r²SCAN+rVV10 gives InBiTe in P-3m1 an E_form of -0.27 eV/atom.
r²SCAN+rVV10 gives tin(II) tetrachloroaluminate in C2/c an E_form of -1.67 eV/atom.
r²SCAN predicts that Al2TeSe2 in Cc has an E_form of -0.82 eV/atom.
r²SCAN predicts that chalcopyrite AIS has an E_form of -0.58 eV/atom.